## hafnium zirconium nitride HfZrN2 [R-3m], biaxial ε_∥ = -0.75%, (0001) plane
DFT (PBEsol) results
average DOS within approximately ±0.2 eV of the Fermi level: 0.304 states/eV per atom
average electron speed at the Fermi level: 8.601 10⁵ m/s
strain energy per atom: 1.980 meV per atom
mean biaxial stress (tension positive): -3.706 GPa

## In2GaAl3Sb6 [Cm]
DFT (PBE) results
cell volume per atom: 32.1 Å³ per atom

## sylvite (muriate of potash)
SevenNet-0 (machine-learned potential) results
polycrystalline shear modulus in the Voigt-Reuss-Hill approximation: 6.65 GPa
E_VRH: 17.10 GPa
C11: 32.38 GPa
C12: 3.68 GPa
C44: 3.75 GPa
Poisson's ratio ν_H in the Hill approximation: 0.285
experiment: shear modulus 9.6 GPa (polycrystal, 298 K), Young's modulus 25 GPa (cubic, 293 K, polycrystal average from single-crystal data), C11 40.5 GPa (298 K, isothermal), C12 7.25 GPa (rocksalt), C44 6.3 GPa (NaCl type, single crystal, 298 K), Poisson's ratio 0.28

## intermetallic CoNi4Pd5 [P-6m2]
EAM (force field) results
cell volume per atom: 13.3 Å³ per atom